Simulation summary

[PBE0-D3(BJ)] the gas-phase reaction AlF(OH)2 → Al(OH)2 + F (remark: not checked against measurements): bond dissociation enthalpy at 298 K = 627.9 kJ/mol, reaction entropy at 298 K and 1 bar = 133 J/(mol K)
[ωB97M-V//PBE0-D3(BJ) in PySCF] gas-phase reaction SiCpCl3 → SiCl3 + Cp (remark: not checked against measurements): bond dissociation enthalpy at 298 K = 320.9 kJ/mol
[ωB97M-V//PBE0-D3(BJ)] the gas-phase reaction ZnH(OiPr) → ZnH + OiPr (remark: not checked against measurements; unsure, as CCSD(T) disagrees): bond dissociation enthalpy at 298 K = 369.8 kJ/mol, Gibbs energy of reaction at 298 K and 1 bar = 324 kJ/mol, Gibbs energy of reaction at 500 K and 1 bar = 291 kJ/mol, Gibbs energy of reaction at 700 K and 1 bar = 258 kJ/mol
[ωB97M(2)//PBE0-D3(BJ)] gas-phase reaction TeMe(OiPr) → TeMe + OiPr (remark: not checked against measurements; spin-orbit coupling is treated only roughly): bond dissociation enthalpy at 298 K = 225.2 kJ/mol
[PBE0-D3(BJ)] gas-phase reaction Ba(tfac)2 → Ba(tfac) + tfac, tfac: trifluoroacetylacetonato (remark: not checked against measurements): bond dissociation enthalpy at 298 K = 470.9 kJ/mol, reaction entropy at 298 K and 1 bar = 181 J/(mol K)
[CCSD(T)//PBE0-D3(BJ)] the gas-phase reaction SiMe(NH2)3 → Si(NH2)3 + Me: bond dissociation enthalpy at 298 K = 393.1 kJ/mol
[ωB97M(2)//PBE0-D3(BJ)] gas-phase reaction GaMe(OH)2 → GaMe(OH) + OH (remark: not checked against measurements): bond dissociation enthalpy at 298 K = 443.2 kJ/mol
[r²SCAN-D4//PBE0-D3(BJ)] the gas-phase reaction Cu(dmap)2 → Cu(dmap) + dmap, dmap: 1-dimethylamino-2-propoxo (remark: not checked against measurements): bond dissociation enthalpy at 298 K = 362.9 kJ/mol
[CCSD(T)//PBE0-D3(BJ)] gas-phase reaction InCl2(OSiH3) → InCl2 + OSiH3 (remark: not checked against measurements): bond dissociation enthalpy at 298 K = 365.3 kJ/mol
[CCSD(T)//PBE0-D3(BJ)] the gas-phase reaction Ti(NMe2)(OH)3 → Ti(NMe2)(OH)2 + OH (remark: not checked against measurements): bond dissociation enthalpy at 298 K = 449.9 kJ/mol
[ωB97M-V//PBE0-D3(BJ)] gas-phase reaction In(tBu)Cl2 → InCl2 + tBu (remark: not checked against measurements): bond dissociation enthalpy at 298 K = 219.7 kJ/mol, Gibbs energy of reaction at 298 K and 1 bar = 165 kJ/mol, Gibbs energy of reaction at 500 K and 1 bar = 127 kJ/mol, Gibbs energy of reaction at 700 K and 1 bar = 89 kJ/mol
[PBE0-D3(BJ)] gas-phase reaction Co(allyl)(CO)3 → Co(allyl)(CO)2 + CO (remark: this method missed its lab check): bond dissociation enthalpy at 298 K = 103.1 kJ/mol, reaction entropy at 298 K and 1 bar = 154 J/(mol K)